Computed values

Crystal & System & Theory & Remark & Result \\
\hline
amorphous InGaZnO4 (cooled at 270 K/ps) & O atom (bonded to 1 In, 2 Ga and 1 Zn at 1.89 to 2.24 Å), defect-free, quenched sample 2 & r2SCAN with semicore states & such values missed their lab check; a learned potential made the glass & electric quadrupole coupling constant C_Q of the O-17 nucleus 1.78 MHz \\
amorphous InGaZnO_x (In/Ga/Zn molar ratio 3/1/2) & O atom (bonded to 4 In at 2.10 to 2.22 Å), defect-free, quenched sample 1 & LAK on r2SCAN geometries & such values missed their lab check; a learned potential made the glass & electric quadrupole coupling constant C_Q of the O-17 nucleus -1.62 MHz \\
non-crystalline In-Zn oxide of metal composition In:Zn = 1:3 & O atom (bonded to 4 Zn at 1.95 to 1.97 Å), defect-free, quenched sample 2 & HSE06 on r2SCAN geometries & such values missed their lab check; a learned potential made the glass & electric quadrupole coupling constant C_Q of the O-17 nucleus 3.62 MHz \\
amorphous InGaZnO_x (In/Ga/Zn molar ratio 4/1/1) & O atom (bonded to 4 In; 2.96 Å from the defect) at an O vacancy holding one H (charge +1; as H on metal; the missing O was bonded to 3 In and 1 Zn; nearest metals Zn at 1.9 Å, In at 2.1 Å, In at 2.2 Å, In at 2.4 Å and In at 3.6 Å) & LAK on r2SCAN geometries & such values missed their lab check; a learned potential made the glass & electric quadrupole coupling constant C_Q of the O-17 nucleus 1.80 MHz \\
non-crystalline In-Ga oxide of metal composition In:Ga = 1:2 & O atom (bonded to 2 In and 2 Ga at 1.92 to 2.23 Å), defect-free, quenched sample 2 & LAK on r2SCAN geometries & such values missed their lab check; a learned potential made the glass & electric quadrupole coupling constant C_Q of the O-17 nucleus 1.31 MHz \\
amorphous In-Ga-Zn oxide (In:Ga:Zn = 2:1:3) & O atom (of a hydroxyl; neighbours Zn at 2.01 Å (which has 4 O), Zn at 2.02 Å (4 O), Zn at 2.04 Å (4 O); H at 0.979 Å; 0.98 Å from the defect) at interstitial H (charge +1; as a hydroxyl; nearest metals Zn at 2.5 Å, Zn at 2.5 Å, In at 2.7 Å, Zn at 2.7 Å and In at 3.0 Å) & r2SCAN meta-GGA & such values missed their lab check; a learned potential made the glass & electric quadrupole coupling constant C_Q of the O-17 nucleus -5.57 MHz; quadrupolar asymmetry parameter η$_{Q}$ 0.51 \\
amorphous In-Ga oxide (In:Ga = 2:1) & O atom (bonded to 2 In and 2 Ga; to 3 In and 1 Ga without the defect; 3.42 Å from the defect) at an O vacancy (charge 0; the missing O was bonded to 3 In and 1 Ga; nearest metals In at 1.7 Å, In at 2.0 Å, Ga at 2.2 Å, In at 2.7 Å and Ga at 3.3 Å) & HSE06 on r2SCAN geometries & such values missed their lab check; a learned potential made the glass; includes a lasting rearrangement of the glass & electric quadrupole coupling constant C_Q of the O-17 nucleus -2.24 MHz \\
amorphous In-Zn oxide (In:Zn = 1:2) & O atom (bonded to 1 In and 3 Zn at 1.94 to 2.14 Å) (the lower in coupling of 2 such), defect-free, quenched sample 2 & r2SCAN meta-GGA & such values missed their lab check; a learned potential made the glass & electric quadrupole coupling constant C_Q of the O-17 nucleus 2.89 MHz; quadrupolar asymmetry parameter η$_{Q}$ 0.17 \\
amorphous In-Ga-Zn oxide (In:Ga:Zn = 3:1:1) & O atom (bonded to 4 Zn; 3.02 Å from the defect) at an O vacancy (charge 0; the missing O was bonded to 1 In and 3 Zn; nearest metals In at 1.2 Å, Zn at 2.0 Å, Zn at 2.4 Å, Zn at 2.8 Å and Zn at 3.3 Å) & r2SCAN meta-GGA & such values missed their lab check; a learned potential made the glass; the sign means little, as η is near 1 & electric quadrupole coupling constant C_Q of the O-17 nucleus -0.93 MHz; quadrupolar asymmetry parameter η$_{Q}$ 0.92 \\
amorphous In-Ga-Zn oxide (In:Ga:Zn = 2:3:1) & O atom (bonded to 1 In and 3 Ga; 2.59 Å from the defect) at an O vacancy holding one H (charge +1; as H on metal; the missing O was bonded to 1 In and 2 Ga; nearest metals Ga at 1.8 Å, In at 2.2 Å, Ga at 2.9 Å, Ga at 3.4 Å and Ga at 3.6 Å) & HSE06 on r2SCAN geometries & such values missed their lab check; a learned potential made the glass; includes a lasting rearrangement of the glass & electric quadrupole coupling constant C_Q of the O-17 nucleus 2.03 MHz \\
amorphous InGaZnO_x (In/Ga/Zn molar ratio 1/1/4) & O atom (bonded to 2 In, 1 Ga and 1 Zn at 1.83 to 2.35 Å), defect-free, quenched sample 2 & r2SCAN meta-GGA & such values missed their lab check; a learned potential made the glass & electric quadrupole coupling constant C_Q of the O-17 nucleus -2.57 MHz; quadrupolar asymmetry parameter η$_{Q}$ 0.68 \\
amorphous In-Ga oxide (In:Ga = 1:5) & O atom (bonded to 1 In and 3 Ga; 2.99 Å from the defect) at an O vacancy holding one H (charge +1; as H on metal; the missing O was bonded to 3 Ga; nearest metals Ga at 1.8 Å, Ga at 1.8 Å, Ga at 2.2 Å, Ga at 3.5 Å and Ga at 3.9 Å) & r2SCAN meta-GGA & such values missed their lab check; a learned potential made the glass & electric quadrupole coupling constant C_Q of the O-17 nucleus -3.00 MHz; quadrupolar asymmetry parameter η$_{Q}$ 0.59 \\
amorphous InGaZnO_x (In/Ga/Zn molar ratio 1/3/2) & O atom (bonded to 2 Ga and 1 Zn at 1.82 to 2.02 Å), defect-free, quenched sample 2 & r2SCAN meta-GGA & such values missed their lab check; a learned potential made the glass & electric quadrupole coupling constant C_Q of the O-17 nucleus 4.71 MHz; quadrupolar asymmetry parameter η$_{Q}$ 0.57 \\
non-crystalline In-Ga oxide of metal composition In:Ga = 3:1 & O atom (neighbours Ga at 1.92 Å (which has 4 O), In at 2.15 Å (5 O), In at 2.22 Å (6 O), In at 2.23 Å (6 O); 2.71 Å from the defect) at an O vacancy holding one H (charge +1; as H on metal; the missing O was bonded to 2 In and 2 Ga; nearest metals Ga at 2.0 Å, In at 2.1 Å, Ga at 2.3 Å, In at 2.7 Å and Ga at 3.3 Å) & r2SCAN meta-GGA & such values missed their lab check; a learned potential made the glass & electric quadrupole coupling constant C_Q of the O-17 nucleus 2.33 MHz; quadrupolar asymmetry parameter η$_{Q}$ 0.70 \\
amorphous InGaZnO_x (In/Ga/Zn molar ratio 10/1/1) & O atom (bonded to 3 In and 1 Zn; 3.69 Å from the defect) at interstitial H (charge +1; as a hydroxyl; nearest metals Zn at 2.2 Å, In at 2.6 Å, In at 2.7 Å, In at 2.8 Å and In at 2.9 Å) & LAK on r2SCAN geometries & such values missed their lab check; a learned potential made the glass; the sign means little, as η is near 1 & electric quadrupole coupling constant C_Q of the O-17 nucleus 2.85 MHz \\
amorphous In-Ga-Zn oxide (In:Ga:Zn = 3:2:1) & O atom (bonded to 1 In, 2 Ga and 1 Zn; 3.13 Å from the defect) at an O vacancy (charge +2; the missing O was bonded to 2 In and 2 Ga; nearest metals In at 2.2 Å, Ga at 2.2 Å, Ga at 2.3 Å, In at 2.4 Å and In at 3.0 Å) & HSE06 on r2SCAN geometries & such values missed their lab check; a learned potential made the glass; includes a lasting rearrangement of the glass & electric quadrupole coupling constant C_Q of the O-17 nucleus 3.25 MHz \\
amorphous InGaZnO_x (In/Ga/Zn molar ratio 2/1/1) & O atom (bonded to 2 In, 1 Ga and 1 Zn; to 1 In, 1 Ga and 1 Zn without the defect; 3.57 Å from the defect) at an O vacancy holding one H (charge -1; as H on metal; the missing O was bonded to 2 In and 2 Zn; nearest metals Zn at 1.5 Å, Zn at 2.1 Å, In at 2.5 Å, In at 2.5 Å and In at 2.9 Å) & r2SCAN meta-GGA & such values missed their lab check; a learned potential made the glass; it may ionize in a larger cell; metals trap two of the electrons, and in HSE06 such forms are almost never as stable as charge +1; includes a lasting rearrangement of the glass & electric quadrupole coupling constant C_Q of the O-17 nucleus -3.02 MHz; quadrupolar asymmetry parameter η$_{Q}$ 0.76 \\
amorphous InGaZnO_x (In/Ga/Zn molar ratio 1/3/6) & O atom (neighbours Zn at 1.86 Å (which has 3 O), Ga at 1.90 Å (4 O), Zn at 1.99 Å (4 O), Zn at 2.07 Å (3 O); 2.73 Å from the defect) at an O vacancy holding one H (charge +1; as H on metal; the missing O was bonded to 1 Ga and 2 Zn; nearest metals Ga at 1.8 Å, Zn at 1.9 Å, Zn at 2.3 Å, Zn at 2.6 Å and Ga at 3.3 Å) & HSE06 on r2SCAN geometries & such values missed their lab check; a learned potential made the glass; the sign means little, as η is near 1 & electric quadrupole coupling constant C_Q of the O-17 nucleus -1.90 MHz; quadrupolar asymmetry parameter η$_{Q}$ 0.98 \\
amorphous InGaZnO_x (In/Ga/Zn molar ratio 1/4/1) & O atom (bonded to 1 In and 2 Ga; 3.42 Å from the defect) at an O vacancy (charge +2; the missing O was bonded to 1 In and 2 Ga; nearest metals Ga at 2.4 Å, In at 2.5 Å, Ga at 2.9 Å, Ga at 2.9 Å and Ga at 3.3 Å) & HSE06 on r2SCAN geometries & such values missed their lab check; a learned potential made the glass & electric quadrupole coupling constant C_Q of the O-17 nucleus 5.85 MHz \\
amorphous In-Zn oxide (In:Zn = 1:1) & O atom (bonded to 3 In and 1 Zn; 2.88 Å from the defect) at interstitial H (charge -1; as H on metal; nearest metals In at 1.8 Å, Zn at 2.3 Å, Zn at 2.6 Å, Zn at 2.7 Å and In at 3.2 Å) & HSE06 on r2SCAN geometries & such values missed their lab check; a learned potential made the glass; usually not the lowest form at this charge & electric quadrupole coupling constant C_Q of the O-17 nucleus -2.50 MHz \\
amorphous In-Ga-Zn oxide (In:Ga:Zn = 2:1:2) & O atom (bonded to 1 In and 2 Ga; 2.96 Å from the defect) at an O vacancy (charge 0; the missing O was bonded to 1 In and 2 Ga; nearest metals Ga at 1.6 Å, Ga at 1.6 Å, In at 2.7 Å, Ga at 3.2 Å and Zn at 3.3 Å) & HSE06 on r2SCAN geometries & such values missed their lab check; a learned potential made the glass; the sign means little, as η is near 1 & electric quadrupole coupling constant C_Q of the O-17 nucleus 4.92 MHz \\
non-crystalline Ga-Zn oxide of metal composition Ga:Zn = 1:1 & O atom (bonded to 2 Ga and 2 Zn; 3.02 Å from the defect) at interstitial H (charge -1; as a hydroxyl; nearest metals Ga at 2.4 Å, Zn at 2.4 Å, Zn at 2.7 Å, Zn at 3.1 Å and Zn at 3.2 Å) & HSE06 on r2SCAN geometries & such values missed their lab check; a learned potential made the glass; metals trap two of the electrons, and in HSE06 such forms are almost never as stable as charge +1; includes a lasting rearrangement of the glass & electric quadrupole coupling constant C_Q of the O-17 nucleus 2.84 MHz \\
amorphous InGaZnO_x (In/Ga/Zn molar ratio 4/2/3) & O atom (bonded to 1 In, 1 Ga and 2 Zn at 1.96 to 2.13 Å), defect-free, quenched sample 6 & r2SCAN meta-GGA & such values missed their lab check; a learned potential made the glass & electric quadrupole coupling constant C_Q of the O-17 nucleus 1.89 MHz; quadrupolar asymmetry parameter η$_{Q}$ 0.32 \\
amorphous In-Ga-Zn oxide (In:Ga:Zn = 1:1:2) & O atom (of a hydroxyl; neighbours Ga at 1.85 Å (which has 4 O), In at 2.36 Å (4 O), In at 2.44 Å (5 O); H at 0.984 Å; 0.98 Å from the defect) at interstitial H (charge -1; as a hydroxyl; nearest metals Ga at 2.4 Å, In at 2.7 Å, In at 2.8 Å, Zn at 3.0 Å and In at 3.0 Å) & LAK on r2SCAN geometries & such values missed their lab check; a learned potential made the glass; it may ionize in a larger cell; metals trap two of the electrons, and in HSE06 such forms are almost never as stable as charge +1; includes a lasting rearrangement of the glass & electric quadrupole coupling constant C_Q of the O-17 nucleus -5.78 MHz; quadrupolar asymmetry parameter η$_{Q}$ 0.46 \\